C2H5OH on the adsorbate-free IrO2(110) surface, non-dissociative adsorption, θ = 0.83 nm⁻² by vdW-DF2 (remark: the thin slab distorts; at best metastable, as a reacted form is lower in r2SCAN+rVV10) -> shortest O(adsorbate)-Ir(surface) bond length 2.16 Å
OCHCH2CO/Ir(100) by rev-vdW-DF2 -> shortest adsorbate-to-substrate O–Ir bond distance 2.00 Å, shortest adsorbate-to-substrate C–Ir bond distance 1.98 Å, longest O–C bond in the adsorbed species 1.38 Å, longest C–C bond in the adsorbed species 1.55 Å, longest C–H bond in the adsorbed species 1.11 Å